First-principles data

Within HSE06 on r2SCAN geometries, an O vacancy holding one H (charge 0; as H on metal; the missing O was bonded to 1 In and 2 Ga; nearest metals Ga at 1.6 Å, In at 2.1 Å, Ga at 2.4 Å, In at 3.5 Å and Zn at 3.5 Å) in a-InGaZnO4 at a low density of 5.53 g/cm³ (remark: not checked against measurements; a learned potential made the glass; this form is never the stable one in HSE06) is found to have an overall ESR hyperfine broadening from In, Ga and H nuclei (standard deviation σ) of 58.0 mT, a standard deviation of the full EPR spectrum due to In, Ga and H hyperfine splittings excluding the largest-contributing nucleus of 17.6 mT and a fractional spin participation ratio in a supercell of approximately 170 atoms of 0.039. Within transition-state theory on optB88-vdW//r2SCAN+rVV10, the reaction O-[C5H15N2Si]* + Hf(NMe2)4 → O-Hf(NMe2)3* + [C5H15N2Si]NMe2 (Hf(NMe2)4 = tetrakis(dimethylamido)hafnium) at a full inhibitor layer of tris(dimethylamino)(methyl)silane (bound by SiMe(NMe2)3 + H* → SiC5H15N2* + C2H7N; 1.4 per nm²), less one molecule per cell, on a-SiO2 (4.1 OH/nm²) (A = 1.45 nm², P = 10 Pa) (remark: not checked against measurements; one patch of a glass that a learned potential made; the slab has a lower form; with estimated vibrations) is found to have a log10 of the rate constant from the adsorbed state in s⁻¹ at 250 °C of -10.1. Within rev-vdW-DF2//r2SCAN+rVV10, the reaction Hf(OtBu)4 → C16H35HfO4* + H* (by C-H scission; Hf(OtBu)4 = tetrakis(tert-butoxo)hafnium) on Ru(0001) (clean surface) (1.57 nm² supercell) (remark: not checked against measurements) is found to have a reaction energy from the separated reactants to the adsorbed products of -2.28 eV. The removal of one surface atom as SiCl4(g) on Cl adsorbed on clean Si(100)-p(2×2) with tilted dimers, 10.2 atoms/nm² (1.18 nm² surface cell) was studied in rev-vdW-DF2//r2SCAN+rVV10 (remark: not checked against measurements; a rebuilt layer, which a real surface needn't reach; an upper bound), where its energy required for removal at the least strongly held site found, any ligands being taken from the surface equals 0.92 eV.